DFT results

B on Si's site next to C on N's site in beta-Si3N4 (P63/m) (charge +1, spin 1/2, on the N site with 3 Si at a mean 1.73 Å, about C1 symmetry, nucleus: B with 3 N at 1.47 to 1.50 Å, part of the defect, 2.72 Å from the atom with the most spin) was studied in PBEsol on HSE06 geometries, where its isotropic ¹¹B hyperfine coupling constant equals -0.25 MHz, its ¹¹B anisotropic hyperfine constant b (A∥ = a + 2b) equals 0.98 MHz, its nuclear quadrupole coupling constant of ¹¹B equals 3.07 MHz and its N↑ − N↓ in the atom's Voronoi cell equals 0.014 electrons.
A nearest-neighbor V(B)–V(N) pair in zinc-blende boron nitride (charge +2, spin 1, about C3v symmetry, nucleus: B with 4 N at 1.56 to 1.57 Å, 2.9 Å from the atom with the most spin, mean of 6 alike) was studied in PBEsol on HSE06 geometries, where its isotropic ¹¹B hyperfine coupling constant equals -0.92 MHz, its ¹¹B anisotropic hyperfine constant b (A∥ = a + 2b) equals 0.33 MHz, its nuclear quadrupole coupling constant of ¹¹B equals -0.08 MHz and its N↑ − N↓ in the atom's Voronoi cell equals -0.001 electrons.
B on C's site next to a vacancy of C in 4H-SiC (P63mc) (4H polytype, charge 0, spin 1/2, on the quasi-cubic site of C and the quasi-cubic site of C, about C1 symmetry, nucleus: B with 4 Si at 1.92 to 1.96 Å, part of the defect, 3.53 Å from the atom with the most spin) was studied in DD-PBE0 on HSE06 geometries, where its isotropic ¹¹B hyperfine coupling constant equals -1.66 MHz, its ¹¹B anisotropic hyperfine constant b (A∥ = a + 2b) equals 0.82 MHz, its nuclear quadrupole coupling constant of ¹¹B equals 0.75 MHz and its N↑ − N↓ in the atom's Voronoi cell equals 0.004 electrons.
B on Si's site next to B on Si's site in alpha-quartz SiO2 (P3221) (charge -1, spin 1/2, about C1 symmetry, nucleus: B with 4 O at 1.42 to 1.61 Å, part of the defect, 1.61 Å from the atom with the most spin) was studied in r²SCAN on HSE06 geometries (remark: in a test radical the isotropic part was over 25% off the all-electron value), where its isotropic ¹¹B hyperfine coupling constant equals -15.4 MHz and its ¹¹B anisotropic hyperfine constant b (A∥ = a + 2b) equals 2.69 MHz.
A nearest-neighbor B(Ga)–V(Ga) pair in gallium(III) nitride (charge -2, spin 1/2, about C1 symmetry, nucleus: B with 4 N at 1.60 to 1.66 Å, part of the defect, 1.6 Å from the atom with the most spin) was studied in PBEsol on HSE06 geometries, where its isotropic ¹¹B hyperfine coupling constant equals -14.5 MHz, its ¹¹B anisotropic hyperfine constant b (A∥ = a + 2b) equals 2.00 MHz, its nuclear quadrupole coupling constant of ¹¹B equals -0.39 MHz and its N↑ − N↓ in the atom's Voronoi cell equals -0.005 electrons.
A nearest-neighbor Au(Si)–B(Si) pair in elemental silicon (charge 0, spin 1, about C1 symmetry, nucleus: B with 3 Si at 2.05 to 2.06 Å and 1 Au at 2.27 Å, part of the defect and with the most spin) was studied in HSE06 (remark: the ground state is unsure; in a test radical the isotropic part was over 25% off the all-electron value), where its isotropic ¹¹B hyperfine coupling constant equals 11.9 MHz and its ¹¹B anisotropic hyperfine constant b (A∥ = a + 2b) equals 9.11 MHz.